Calculated properties

ScNb₃C₄ in P4/mmm, #123; r2SCAN+rVV10; ρ_calc 6.78 g/cm^3; ΔE vs. competing phases 35 meV atom⁻¹; E_coh per atom 7.65 eV per atom; density of states at the Fermi level 0.25 per eV per atom
Ag₂Nb₄O₁₁ in Cmm2, #35; r²SCAN; ρ_calc 5.66 g/cm^3; ΔE vs. competing phases 25 meV atom⁻¹; E_coh per atom 6.09 eV per atom
SrScO(BO₃) in Pnma, #62; r²SCAN; ρ_calc 3.93 g/cm^3; ΔE vs. competing phases 31 meV atom⁻¹; E_coh per atom 6.65 eV per atom
NaLaSn₂S₄ in I4̄m2, #119; r2SCAN+rVV10; ρ_calc 4.48 g/cm^3; ΔE vs. competing phases 63 meV atom⁻¹; E_coh per atom 4.32 eV per atom
NaAgSnO₃ in C2/m, #12; r²SCAN; ρ_calc 6.40 g/cm^3; ΔE vs. competing phases 55 meV atom⁻¹; E_coh per atom 4.03 eV per atom
NaZn₂AlO₄ in I4̄2m, #121; r²SCAN; ρ_calc 4.33 g/cm^3; ΔE vs. competing phases 42 meV atom⁻¹; E_coh per atom 4.56 eV per atom
WNiP₂ in P6₃/mmc, #194; r²SCAN; ρ_calc 9.38 g/cm^3; ΔE vs. competing phases -51 meV atom⁻¹; density of states at the Fermi level 0.25 per eV per atom
HfNbMo₄ in C2/m, #12; r²SCAN; ρ_calc 10.81 g/cm^3; ΔE vs. competing phases 34 meV atom⁻¹; E_coh per atom 5.99 eV per atom; density of states at the Fermi level 0.53 per eV per atom
IrI₄F₂ in C2/m, #12, NSP calculation; rev-vdW-DF2; ρ_calc 6.59 g/cm^3; density of states at the Fermi level 0.517 per eV per atom
PbHfO4 in Pca21; r²SCAN; ρ_calc 9.61 g/cm^3; ΔE vs. competing phases 22 meV atom⁻¹; E_coh per atom 5.79 eV per atom
Sr2Hg in I4/mmm; r2SCAN+rVV10; ρ_calc 5.47 g/cm^3; ΔE vs. competing phases -6 meV atom⁻¹; E_coh per atom 1.96 eV per atom; density of states at the Fermi level 0.68 per eV per atom
ThTe3 in Cmcm; optB88-vdW; ρ_calc 7.84 g/cm^3; density of states at the Fermi level 0.33 per eV per atom; vs experimental value: ThTe3 (ZrSe3 type, monoclinic, P21/m): density 7.4 g/cm³ (measured density, direct density measurement)
KB₆ in Pm3̄m, #221; r²SCAN; ρ_calc 2.31 g/cm^3; ΔE vs. competing phases -8 meV atom⁻¹; E_coh per atom 5.51 eV per atom; density of states at the Fermi level 0.17 per eV per atom; vs experimental value: density 2.28 g/cm³ (cubic)
LaBi₂O₄I in P4/mmm, #123; r2SCAN+D4; ρ_calc 8.00 g/cm^3; ΔE vs. competing phases -61 meV atom⁻¹
CsSrAuHg3 in P3m1; PBEsol; ρ_calc 8.84 g/cm^3; density of states at the Fermi level 0.62 per eV per atom
InBr in Cmcm, #63; r2SCAN+rVV10; ρ_calc 4.68 g/cm^3; E_coh per atom 2.73 eV per atom; vs experimental value: density 4.96 g/cm³ (orthorhombic)